Simulation summary

| Crystal | Space group | Case | Functional | Remark | E$_{form}$ [eV] |
|---|---|---|---|---|---|
| Ca$_{2}$AgIn$_{5}$ | I4/mmm | neutral calcium vacancy ($\mathrm{V_{Ca}}$), supercell size: 32 atoms, reference: pure elements | PBEsol | - | 1.93 |
| Li$_{3}$Ba$_{2}$NbN$_{4}$ | C2/c | neutral niobium vacancy ($\mathrm{V_{Nb}}$), supercell size: 60 atoms, reference: pure elements | r2SCAN+D3(BJ) | doubtful: a label or description may not fit the structure that was computed | 11.19 |
| Sr$_{2}$IrPt$_{3}$Al$_{4}$ | P-4m2 | neutral native iridium interstitial ($\mathrm{Ir_{i}}$), supercell size: 30 atoms, reference: pure elements | r2SCAN+SOC | doubtful: it includes the strain energy of another functional's geometry | 1.97 |
| La$_{6}$GeBi$_{2}$Te$_{3}$ | C2/m | neutral native lanthanum interstitial ($\mathrm{La_{i}}$), supercell size: 36 atoms, reference: pure elements | r2SCAN | - | 3.02 |